DFT results

crystal; space group; case; theory; percentage of n-type resistivity due to acoustic-phonon scattering, rounded to the nearest 5% [%]; electron density-of-states effective mass (HSE06) [m_e]
aluminum monotelluride; No. 164; carriers: electrons; PBEsol, with HSE06's band energies; 20; 1.18
A-neodymium oxide; -; carriers: electrons; PBEsol, with HSE06's band energies; 0.00; 1.22